At the DFT (LDA) level, perovskite PbTiO3 ((001) film at 0% biaxial strain, space group Amm2, pseudocubic axes a ≤ b, single domain at 0 K and fixed strain) (remark: the same calculation in r2SCAN+rVV10 missed its lab check; the cell is polar, so this may be a frozen ferroelectric's response) shows an out-of-plane differential permittivity averaged over fields from −1 to +1 MV/cm of 429, a field-induced polarization perpendicular to the film at 1 MV/cm of 37.90 μC/cm² and an ESD (1 MV/cm, field normal to film) of 13.00 J/cm³.
At the PBEsol + Landauer transport level, the asymmetric 44.4° grain boundary (1 -11 5)/(-1 -1 1) (Σ21) in fluorite CoSi2 (remark: the same calculation in r2SCAN missed its lab check on pure metals' clean boundaries; a form of nearly equal energy has another resistance) shows a RA product of 3.06 fΩ m², a ⟨R⟩ for electrons impinging from the (1 -11 5) grain of 71.2 %, a ⟨R⟩ for electrons impinging from the (-1 -1 1) grain of 71.9 % and an area-normalised Landauer conductance, G/A of 0.2342 ×10¹⁵ S/m².
According to r2SCAN+rVV10, monoclinic (P21/c) ZrO2 with Sc on 3.12% of the cation sites and Cl on 1.56% of the anion sites (stress-free, one quasi-random Zr31ScO63Cl cell) (remark: not checked against measurements) has a shortest cell edge in the pseudocubic setting of 5.130 Å, an intermediate pseudocubic lattice parameter of 5.259 Å and a maximum pseudocubic lattice parameter of 5.259 Å.
At the CCSD(T)//ωB97X-D3(BJ) level, the process RhO(OH)(g) + e⁻ → Rh(OH)(g) + O⁺(g) + 2e⁻ (remark: not checked against measurements; some of this molecule's thresholds have a large triples correction) shows a reaction threshold energy from thermochemistry at 0 K of 17.84 eV.
At the DFT-PBEsol level, yttrium-doped ZrO<sub>2</sub> in the polar Pca2_1 phase, Y on 6.25% of cation sites with compensating V_O on 1.56% of O sites (ε<sub>xx</sub> = ε<sub>yy</sub> = +3% referred to the polar phase's (001) plane, this phase's own lowest-energy orientation, one SQS realization, Zr<sub>30</sub>Y<sub>2</sub>O<sub>63</sub>) (remark: not checked against measurements) shows a shortest cell edge in the pseudocubic setting of 4.972 Å, an intermediate pseudocubic lattice parameter of 5.218 Å and a maximum pseudocubic lattice parameter of 5.423 Å.
At the r2SCAN+rVV10 level, AlMe2(OiPr) adsorbed on α-cristobalite SiO2(101) with 4.9 Si-CH3 per nm² (adsorbed without dissociation, 0.61/nm²) shows an E<sub>def</sub>(surface) of 0.02 eV, a ΔE<sub>def</sub> of the adsorbate of 0.03 eV, an interaction energy between the distorted adsorbate and distorted surface of -0.55 eV and an E<sub>ads</sub>,nl (nonlocal dispersion part of the adsorption energy) of -0.32 eV.
At the r2SCAN+rVV10 level, RuCpEt(CO)2 adsorbed on β-Si3N4(0001) with 6.0 NH2 and 6.0 NH per nm² (adsorbed without dissociation, 0.67/nm²) shows a shortest non-bonded adsorbate C to surface H distance of 2.44 Å, a largest change in C–C bond distance upon adsorption of 0.020 Å and a largest change in d(Ru–C) from the free to the adsorbed molecule of -0.010 Å.
At the DFT (LDA) level, Er-doped layered hexagonal GaN (25% of cation sites, layers held flat) (zero stress, one Ga<sub>36</sub>Er<sub>12</sub>N<sub>48</sub> special quasirandom structure (SQS)) (remark: not checked against measurements) shows a relative energy (wurtzite phase = 0) of 293.0 meV per formula unit.